| Formula | Symmetry | Theory | Result |
|---|---|---|---|
| orthorhombic silicon diselenide | - | the study of doping limits (r2SCAN+rVV10, against HSE06's band edges) | Fermi-level limit for hole doping, measured upward from the top of the valence band -1.01 eV |
| InGeS | #164 | the study of doping limits (r2SCAN+rVV10, against HSE06's band edges) | Fermi-level limit for hole doping, measured upward from the top of the valence band -0.36 eV; n-type doping limit below the conduction band minimum -0.58 eV |